Computed values

Q: What does r2SCAN meta-GGA give for an O atom (bonded to 1 In and 3 Zn; 2.96 Å from the defect) at interstitial H (charge -1; as H on metal; nearest metals Zn at 1.7 Å, Zn at 1.8 Å, Ga at 2.2 Å, Zn at 2.9 Å and Zn at 3.1 Å) in non-crystalline In–Ga–Zn oxide with [In]:[Ga]:[Zn] = 1:1:2 (remark: not checked against measurements; a learned potential made the glass; usually not the lowest form at this charge; includes a lasting rearrangement of the glass; without the cell's charged background, about 0.2 eV higher per unit of positive charge; with the core hole its sign may differ)?
A: The O 1s binding energy shift in the initial-state approximation, relative to the O mean in the pristine film is -0.01 eV and the initial-state O 1s core-level binding energy shift relative to the same atom in the defect-free structure is -0.13 eV.